Simulation summary

## In diffusion along the coincidence-site-lattice interface between Cu(111) and Ru(0001), 13:12 surface unit cells, twist angle 16.1°, in-plane strain in Ru of -2.7% and -2.7%
PBEsol results
remark: the same calculation in r2SCAN missed its lab check; an idealized interface
In–V pair migration energy along [-101] (Cu sites): 0.94 eV
In–V pair migration energy along [1-21] (Cu sites): 0.94 eV